Formula  System  Method  Remark  E_form(ε_biax = -2%) − E_form(ε_biax = 0), (001) plane, q = 0 [meV]
4H-SiC  complex formed by a Sc-for-Si substitution and a Be-for-Si substitution (ScSi–BeSi), energetically preferred configuration in each charge state  HSE06  it may have changed its form; not checked against measurements  135